DFT results

compound & symmetry & method & remark & result \\
\hline
yttrium(III) chloride (YCl3) & Pmmn, #59 & HLE17 & doubtful & hole eff. mass (directional harmonic avg.) 3.892 m_0 \\
Ti-Mn-Rh compound Ti5MnRh4 & P4/mmm, #123 & PET-OMat-S (machine-learned potential) & - & min. optical phonon freq. at Γ (imag. as negative) 45.18 cm-1 \\